Calculated properties

Compound  Symmetry  System  Method  Result  expt.
BiNb₂SbS₄  P3̄m1, no. 164  biaxially strained by -1% in the (0001) plane  PET-OMat-S (machine-learned potential)  volume 21 Å³/atom  -
ZrTi₃Si₄  Pm, no. 6  biaxially strained by -3% in the (001) plane  PET-OMat-S (machine-learned potential)  strain energy per atom 24.06 meV/atom; ⟨σ_∥⟩ (tension positive) -8.418 GPa  -
Sn4SiGe3N8  P1  -  MACE-MPA-0 (machine-learned potential)  volume 17 Å³/atom  -
Ti3Sn  Pm-3m  -  DFT (PBE)  calculated density 6.023 g/cm3; average nearest-neighbor distance 2.946 Å; length of lattice vector a 4.166 Å; ⟨d_NN⟩ (Ti site, 12-fold coordination) 2.946 Å  Ti3Sn (P63/mmc): density = 6 g/cm³
Sn₂BiNbO₆  Pmm2, no. 25  -  r2SCAN+rVV10  calculated direct band gap 2.021 eV  -
CdMgSSe  P3m1  +0.5% uniaxial strain along [1-100]  DFT (LDA)  volume 25 Å³/atom  -
NaSnNiF6  P321  -  PBE+U  length of lattice vector a 9.465 Å; cell parameter along the c axis 4.737 Å  -
WSSe  -  2D slab  DFT (PBEsol)  average two-dimensional elastic modulus E_2D 137.0 N/m  -
Ge4SSe3  Pm  -2% biaxial strain in the (001) plane  TASK  calculated direct band gap 1.219 eV  -
InFe2GaO6  P-3m1  -1.5% biaxial strain in the (10-10) plane  DFT (PBE)  cell parameter along the c axis 12.01 Å; calculated density 5.947 g/cm3; average nearest-neighbor distance 1.964 Å; shortest Ga nearest-neighbour distance 2.096 Å; maximum distance from Ga to its first-shell neighbors 2.102 Å; out-of-plane strain ε_⊥ for the (101̄0) orientation -1.157 %  -
RuNbO₄  Cmmm, no. 65  biaxially strained by +0.8% in the (100) plane  DFT (PBE)  volume 12 Å³/atom  -
CsRbPtI₆  F4̄3m, no. 216  biaxially strained by -1.6% in the (111) plane  HSE06@PBE  calculated direct band gap 1.160 eV  -